trigonal PtLaSbO6 (P312) (-1.6% biaxial strain parallel to (0001)) was studied in LDA, where its elastic strain energy equals 5.648 meV/atom and its direction-averaged in-plane stress σ_ip (positive for tension) equals -4.132 GPa. hexagonal Li5Mg (P-62m) (lattice parameters set to MgSn5 values) was studied in PBEsol, where its ⟨d_NN⟩ equals 3.248 angstrom and its average Li-site bond length (12 nearest neighbors) equals 3.299 angstrom.